Task: estimate the r2SCAN result for CaRh2Ga3 (P6/mmm).
Answer: real permittivity ε′ at 633 nm -7.3 and ε$_2$ at 633 nm 13

Task: estimate the r2SCAN result for AlRh$_2$Zr$_2$ (#71).
Answer: real permittivity ε′ at 633 nm -0.56 and ε$_2$ at 633 nm 16

Q: What does r2SCAN give for Nb$_3$C$_2$As (#194)?
A: The real permittivity ε′ at 633 nm is -8.2 and the ε$_2$ at 633 nm is 29.

Q: What does r2SCAN give for HfScP$_2$ (#141)?
A: The real permittivity ε′ at 633 nm is 4.7 and the ε$_2$ at 633 nm is 7.3.

Task: estimate the r2SCAN result for CuNi (#194).
Answer: real permittivity ε′ at 633 nm -11 and ε$_2$ at 633 nm 22

Task: estimate the r2SCAN result for IrErGe$_2$ (#71).
Answer: real permittivity ε′ at 633 nm 7.6 and ε$_2$ at 633 nm 13

Task: estimate the r2SCAN result for Ca3Y2Mg4 (P-3m1).
Answer: real permittivity ε′ at 633 nm -4.9 and ε$_2$ at 633 nm 9.9

Task: estimate the r2SCAN result for W$_2$Y$_2$Ge$_2$C (#12).
Answer: real permittivity ε′ at 633 nm 6.1 and ε$_2$ at 633 nm 16

Q: What does r2SCAN give for AuPd$_8$Sr$_3$ (#166)?
A: The real permittivity ε′ at 633 nm is -3.6 and the ε$_2$ at 633 nm is 20.

Q: What does r2SCAN give for Ti$_4$N$_5$ (#87)?
A: The real permittivity ε′ at 633 nm is 12 and the ε$_2$ at 633 nm is 11.

Task: estimate the r2SCAN result for AgRu$_3$Y$_4$ (#123).
Answer: real permittivity ε′ at 633 nm -5.1 and ε$_2$ at 633 nm 15

Task: estimate the r2SCAN result for SrCu5P2 (Immm).
Answer: real permittivity ε′ at 633 nm 3.9 and ε$_2$ at 633 nm 5.9

Q: What does r2SCAN give for GaPtCoTi (#216)?
A: The real permittivity ε′ at 633 nm is 23 and the ε$_2$ at 633 nm is 19.

Task: estimate the r2SCAN result for ScY$_3$CSb$_2$ (#71).
Answer: real permittivity ε′ at 633 nm 5.7 and ε$_2$ at 633 nm 6.8

Task: estimate the r2SCAN result for Pd4In3Sn (Im-3m).
Answer: real permittivity ε′ at 633 nm -10 and ε$_2$ at 633 nm 14

Task: estimate the r2SCAN result for AlGaZn$_2$Sr (#44).
Answer: real permittivity ε′ at 633 nm 5.9 and ε$_2$ at 633 nm 18

Q: What does r2SCAN+rVV10 give for palladium tetrafluoride (#64)?
A: The real permittivity ε′ at 633 nm is 5.3 and the ε$_2$ at 633 nm is 1.2.

Q: What does r2SCAN give for HfTaW4 (F-43m)?
A: The real permittivity ε′ at 633 nm is 16 and the ε$_2$ at 633 nm is 34.

Task: estimate the r2SCAN result for CaRu2Si2 (Fddd).
Answer: real permittivity ε′ at 633 nm 3.0 and ε$_2$ at 633 nm 13

Task: estimate the r2SCAN result for Cu$_3$Mg$_2$Sc (#123).
Answer: real permittivity ε′ at 633 nm -11 and ε$_2$ at 633 nm 11

Q: What does r2SCAN give for Ga$_5$Au$_3$Sr (#63)?
A: The real permittivity ε′ at 633 nm is -11 and the ε$_2$ at 633 nm is 27.

Task: estimate the r2SCAN result for Sn$_4$Zn$_4$Y$_3$ (#71).
Answer: real permittivity ε′ at 633 nm 2.6 and ε$_2$ at 633 nm 22

Q: What does r2SCAN give for NbTa$_{14}$Zr (#65)?
A: The real permittivity ε′ at 633 nm is -5.7 and the ε$_2$ at 633 nm is 6.6.

Task: estimate the r2SCAN result for Ir$_8$YLa$_3$ (#160).
Answer: real permittivity ε′ at 633 nm -17 and ε$_2$ at 633 nm 31

Q: What does r2SCAN+rVV10 give for ZrYSr$_2$As$_4$ (#10)?
A: The real permittivity ε′ at 633 nm is 4.3 and the ε$_2$ at 633 nm is 9.3.

Q: What does r2SCAN give for Ni$_6$SrAs$_2$ (#123)?
A: The real permittivity ε′ at 633 nm is -7.9 and the ε$_2$ at 633 nm is 15.

Q: What does r2SCAN give for Ga$_2$Pd$_6$Sc (#12)?
A: The real permittivity ε′ at 633 nm is -2.3 and the ε$_2$ at 633 nm is 16.

Q: What does r2SCAN give for cobalt monoboride (#141)?
A: The real permittivity ε′ at 633 nm is 1.5 and the ε$_2$ at 633 nm is 33.

Task: estimate the r2SCAN result for ZnCu$_3$Pt (#12).
Answer: real permittivity ε′ at 633 nm -9.9 and ε$_2$ at 633 nm 12

Task: estimate the r2SCAN+rVV10 result for Sn$_3$AsTeS (#11).
Answer: real permittivity ε′ at 633 nm 4.1 and ε$_2$ at 633 nm 18

Task: estimate the r2SCAN result for In$_3$Au$_2$Sr$_3$ (#63).
Answer: real permittivity ε′ at 633 nm -5.0 and ε$_2$ at 633 nm 15

Q: What does r2SCAN give for ordered ScPtIn$_{1.5}$Al$_{0.5}$ (#8)?
A: The real permittivity ε′ at 633 nm is -1.2 and the ε$_2$ at 633 nm is 20.